Within LAK, Ni2FeCo (Pmm2, #25) is found to have an electronic DOS in a window of about ±0.2 eV centered on the Fermi energy of 0.603 states/eV per atom, a Fermi velocity averaged over the Fermi surface of 3.702 10⁵ m/s, a spin polarization P close to the Fermi level of -61.51 % and a largest on-site spin moment of 3.021 μB.